Simulation summary

At the r²SCAN level, TiFeRuSi (space group F-43m) shows a phonon frequency ω of the mode with the highest Raman intensity of 294 cm^-1, a percent area of the most intense Raman band of 70, a scattering efficiency of the strongest Raman line of 2000 ×10⁻⁹ per cm per sr, a total Raman efficiency S_tot of 2800 ×10⁻⁹ per cm per sr and an orientationally averaged clamped-ion permittivity of 26.05. According to r2SCAN+rVV10 and r2SCAN, K6Na3AlSb4 (space group P6_3/mmc) has a phonon frequency ω of the mode with the highest Raman intensity of 61 cm^-1, a percent area of the most intense Raman band of 35, a scattering efficiency of the strongest Raman line of 1300 ×10⁻⁹ per cm per sr, a total Raman efficiency S_tot of 3700 ×10⁻⁹ per cm per sr and an orientationally averaged clamped-ion permittivity of 6.22. At the r²SCAN level, Ho3CuSiS7 (space group P6_3) shows a phonon frequency ω of the mode with the highest Raman intensity of 402 cm^-1, a percent area of the most intense Raman band of 33, a scattering efficiency of the strongest Raman line of 490 ×10⁻⁹ per cm per sr, a total Raman efficiency S_tot of 1500 ×10⁻⁹ per cm per sr and an orientationally averaged clamped-ion permittivity of 6.90. According to r²SCAN, Al2MoO6 (space group P42/mnm) has a phonon frequency ω of the mode with the highest Raman intensity of 853 cm^-1, a percent area of the most intense Raman band of 41, a scattering efficiency of the strongest Raman line of 1200 ×10⁻⁹ per cm per sr, a total Raman efficiency S_tot of 3000 ×10⁻⁹ per cm per sr and an orientationally averaged clamped-ion permittivity of 5.24. At the r²SCAN level, LiSrPO4 (space group P6_1) shows a phonon frequency ω of the mode with the highest Raman intensity of 940 cm^-1, a percent area of the most intense Raman band of 42, a scattering efficiency of the strongest Raman line of 44 ×10⁻⁹ per cm per sr, a total Raman efficiency S_tot of 110 ×10⁻⁹ per cm per sr and an orientationally averaged clamped-ion permittivity of 2.62. According to r2SCAN+rVV10 and r2SCAN, Ba2BiAlS5 (space group Cmc21) has a phonon frequency ω of the mode with the highest Raman intensity of 284 cm^-1, a percent area of the most intense Raman band of 22, a scattering efficiency of the strongest Raman line of 620 ×10⁻⁹ per cm per sr, a total Raman efficiency S_tot of 2800 ×10⁻⁹ per cm per sr and an orientationally averaged clamped-ion permittivity of 5.80. At the r²SCAN level, BaTi2O5 (space group Pnma) shows a phonon frequency ω of the mode with the highest Raman intensity of 800 cm^-1, a percent area of the most intense Raman band of 18, a scattering efficiency of the strongest Raman line of 500 ×10⁻⁹ per cm per sr, a total Raman efficiency S_tot of 2800 ×10⁻⁹ per cm per sr and an orientationally averaged clamped-ion permittivity of 4.37. According to r²SCAN, Sr3B6O11F2 (space group P2_1) has a phonon frequency ω of the mode with the highest Raman intensity of 330 cm^-1, a percent area of the most intense Raman band of 6, a scattering efficiency of the strongest Raman line of 3.2 ×10⁻⁹ per cm per sr, a total Raman efficiency S_tot of 50 ×10⁻⁹ per cm per sr and an orientationally averaged clamped-ion permittivity of 2.64. According to r2SCAN+rVV10 and r2SCAN, BaCaAuSb (space group F-43m) has a phonon frequency ω of the mode with the highest Raman intensity of 116 cm^-1, a percent area of the most intense Raman band of 83, a scattering efficiency of the strongest Raman line of 8800 ×10⁻⁹ per cm per sr, a total Raman efficiency S_tot of 11000 ×10⁻⁹ per cm per sr and an orientationally averaged clamped-ion permittivity of 19.25. According to r²SCAN, CaZnTi2O6 (space group C2/c) has a phonon frequency ω of the mode with the highest Raman intensity of 845 cm^-1, a percent area of the most intense Raman band of 27, a scattering efficiency of the strongest Raman line of 230 ×10⁻⁹ per cm per sr, a total Raman efficiency S_tot of 840 ×10⁻⁹ per cm per sr and an orientationally averaged clamped-ion permittivity of 3.83. At the r²SCAN level, BaSrCu2Se2F2 (space group P4mm) shows a phonon frequency ω of the mode with the highest Raman intensity of 97 cm^-1, a percent area of the most intense Raman band of 49, a scattering efficiency of the strongest Raman line of 810 ×10⁻⁹ per cm per sr, a total Raman efficiency S_tot of 1600 ×10⁻⁹ per cm per sr and an orientationally averaged clamped-ion permittivity of 5.42. At the r²SCAN level, YBiMg2O6 (space group R3) shows a phonon frequency ω of the mode with the highest Raman intensity of 621 cm^-1, a percent area of the most intense Raman band of 44, a scattering efficiency of the strongest Raman line of 890 ×10⁻⁹ per cm per sr, a total Raman efficiency S_tot of 2000 ×10⁻⁹ per cm per sr and an orientationally averaged clamped-ion permittivity of 4.19. At the r²SCAN level, Zn3BeSe4 (space group P-43m) shows a phonon frequency ω of the mode with the highest Raman intensity of 98 cm^-1, a percent area of the most intense Raman band of 60, a scattering efficiency of the strongest Raman line of 330 ×10⁻⁹ per cm per sr, a total Raman efficiency S_tot of 550 ×10⁻⁹ per cm per sr and an orientationally averaged clamped-ion permittivity of 6.17. At the r²SCAN level, Ba3ZnB5O10(PO4) (space group Pmn2_1) shows a phonon frequency ω of the mode with the highest Raman intensity of 926 cm^-1, a percent area of the most intense Raman band of 16, a scattering efficiency of the strongest Raman line of 17 ×10⁻⁹ per cm per sr, a total Raman efficiency S_tot of 110 ×10⁻⁹ per cm per sr and an orientationally averaged clamped-ion permittivity of 2.88. At the r²SCAN level, Ba3(BO3)(PO4) (space group P6_3mc) shows a phonon frequency ω of the mode with the highest Raman intensity of 944 cm^-1, a percent area of the most intense Raman band of 28, a scattering efficiency of the strongest Raman line of 36 ×10⁻⁹ per cm per sr, a total Raman efficiency S_tot of 130 ×10⁻⁹ per cm per sr and an orientationally averaged clamped-ion permittivity of 2.99. At the r2SCAN+rVV10 and r2SCAN level, C2H2O4Pb (space group P2_12_12_1) shows a phonon frequency ω of the mode with the highest Raman intensity of 2958 cm^-1, a percent area of the most intense Raman band of 8, a scattering efficiency of the strongest Raman line of 65 ×10⁻⁹ per cm per sr, a total Raman efficiency S_tot of 800 ×10⁻⁹ per cm per sr and an orientationally averaged clamped-ion permittivity of 3.37. According to r2SCAN+rVV10 and r2SCAN, KTbGeS4 (space group P2_1) has a phonon frequency ω of the mode with the highest Raman intensity of 384 cm^-1, a percent area of the most intense Raman band of 21, a scattering efficiency of the strongest Raman line of 430 ×10⁻⁹ per cm per sr, a total Raman efficiency S_tot of 2100 ×10⁻⁹ per cm per sr and an orientationally averaged clamped-ion permittivity of 4.57. According to r²SCAN, Gd2S3-type Sc2O3 has a phonon frequency ω of the mode with the highest Raman intensity of 421 cm^-1, a percent area of the most intense Raman band of 22, a scattering efficiency of the strongest Raman line of 120 ×10⁻⁹ per cm per sr, a total Raman efficiency S_tot of 550 ×10⁻⁹ per cm per sr and an orientationally averaged clamped-ion permittivity of 5.15. Experiment gives Sc2O3 (Ia-3) an electronic permittivity of 4 (from n squared). At the r²SCAN level, Sr4Al6O12Te sodalite shows a phonon frequency ω of the mode with the highest Raman intensity of 73 cm^-1, a percent area of the most intense Raman band of 55, a scattering efficiency of the strongest Raman line of 160 ×10⁻⁹ per cm per sr, a total Raman efficiency S_tot of 290 ×10⁻⁹ per cm per sr and an orientationally averaged clamped-ion permittivity of 2.92. According to r²SCAN, Al2O3 (space group Pna2_1) has a phonon frequency ω of the mode with the highest Raman intensity of 744 cm^-1, a percent area of the most intense Raman band of 11, a scattering efficiency of the strongest Raman line of 1.9 ×10⁻⁹ per cm per sr, a total Raman efficiency S_tot of 19 ×10⁻⁹ per cm per sr and an orientationally averaged clamped-ion permittivity of 3.03. Experiment gives Al2O3 (phase not stated) an electronic permittivity of 3.05. At the r²SCAN level, LaZn2PN4 (space group I-42m) shows a phonon frequency ω of the mode with the highest Raman intensity of 445 cm^-1, a percent area of the most intense Raman band of 27, a scattering efficiency of the strongest Raman line of 72 ×10⁻⁹ per cm per sr, a total Raman efficiency S_tot of 270 ×10⁻⁹ per cm per sr and an orientationally averaged clamped-ion permittivity of 6.28. At the r²SCAN level, Ca2Al2O5 (space group Ima2) shows a phonon frequency ω of the mode with the highest Raman intensity of 769 cm^-1, a percent area of the most intense Raman band of 25, a scattering efficiency of the strongest Raman line of 11 ×10⁻⁹ per cm per sr, a total Raman efficiency S_tot of 46 ×10⁻⁹ per cm per sr and an orientationally averaged clamped-ion permittivity of 3.21. At the r²SCAN level, RbNd2CuS4 (space group Cmcm) shows a phonon frequency ω of the mode with the highest Raman intensity of 122 cm^-1, a percent area of the most intense Raman band of 28, a scattering efficiency of the strongest Raman line of 690 ×10⁻⁹ per cm per sr, a total Raman efficiency S_tot of 2400 ×10⁻⁹ per cm per sr and an orientationally averaged clamped-ion permittivity of 5.89. According to r2SCAN+rVV10 and r2SCAN, BaSrMgAs2 (space group Cmc21) has a phonon frequency ω of the mode with the highest Raman intensity of 265 cm^-1, a percent area of the most intense Raman band of 13, a scattering efficiency of the strongest Raman line of 360 ×10⁻⁹ per cm per sr, a total Raman efficiency S_tot of 2800 ×10⁻⁹ per cm per sr and an orientationally averaged clamped-ion permittivity of 7.75. At the r²SCAN level, KAg2PS4 (space group I-42m) shows a phonon frequency ω of the mode with the highest Raman intensity of 414 cm^-1, a percent area of the most intense Raman band of 39, a scattering efficiency of the strongest Raman line of 1400 ×10⁻⁹ per cm per sr, a total Raman efficiency S_tot of 3500 ×10⁻⁹ per cm per sr and an orientationally averaged clamped-ion permittivity of 5.35. At the r²SCAN level, BaSrHfZrO6 (space group P2_1) shows a phonon frequency ω of the mode with the highest Raman intensity of 58 cm^-1, a percent area of the most intense Raman band of 28, a scattering efficiency of the strongest Raman line of 53 ×10⁻⁹ per cm per sr, a total Raman efficiency S_tot of 190 ×10⁻⁹ per cm per sr and an orientationally averaged clamped-ion permittivity of 4.29. At the r²SCAN level, AgCNH2S2 (space group I-42d) shows a phonon frequency ω of the mode with the highest Raman intensity of 612 cm^-1, a percent area of the most intense Raman band of 17, a scattering efficiency of the strongest Raman line of 560 ×10⁻⁹ per cm per sr, a total Raman efficiency S_tot of 3300 ×10⁻⁹ per cm per sr and an orientationally averaged clamped-ion permittivity of 5.03. According to r2SCAN+rVV10 and r2SCAN, MgGaAlTe2Se2 (space group P1) has a phonon frequency ω of the mode with the highest Raman intensity of 116 cm^-1, a percent area of the most intense Raman band of 36, a scattering efficiency of the strongest Raman line of 2300 ×10⁻⁹ per cm per sr, a total Raman efficiency S_tot of 6600 ×10⁻⁹ per cm per sr and an orientationally averaged clamped-ion permittivity of 6.33. At the r2SCAN+rVV10 and r2SCAN level, Tl2HgSnSe4 (space group I-42m) shows a phonon frequency ω of the mode with the highest Raman intensity of 187 cm^-1, a percent area of the most intense Raman band of 48, a scattering efficiency of the strongest Raman line of 12000 ×10⁻⁹ per cm per sr, a total Raman efficiency S_tot of 24000 ×10⁻⁹ per cm per sr and an orientationally averaged clamped-ion permittivity of 9.26. According to r²SCAN, Ta3AsP6O24 (space group R3) has a phonon frequency ω of the mode with the highest Raman intensity of 1259 cm^-1, a percent area of the most intense Raman band of 24, a scattering efficiency of the strongest Raman line of 250 ×10⁻⁹ per cm per sr, a total Raman efficiency S_tot of 1000 ×10⁻⁹ per cm per sr and an orientationally averaged clamped-ion permittivity of 3.24. At the r2SCAN+rVV10 and r2SCAN level, Mg3HgTe4 (space group P-43m) shows a phonon frequency ω of the mode with the highest Raman intensity of 125 cm^-1, a percent area of the most intense Raman band of 81, a scattering efficiency of the strongest Raman line of 1600 ×10⁻⁹ per cm per sr, a total Raman efficiency S_tot of 1900 ×10⁻⁹ per cm per sr and an orientationally averaged clamped-ion permittivity of 6.29. At the r²SCAN level, monoclinic double perovskite Sr2YNbO6 shows a phonon frequency ω of the mode with the highest Raman intensity of 780 cm^-1, a percent area of the most intense Raman band of 29, a scattering efficiency of the strongest Raman line of 95 ×10⁻⁹ per cm per sr, a total Raman efficiency S_tot of 330 ×10⁻⁹ per cm per sr and an orientationally averaged clamped-ion permittivity of 4.23.